Simulation summary

r2SCAN run on Ag₃Cu₄O₈ (No. 2) finished: bulk modulus = 70 GPa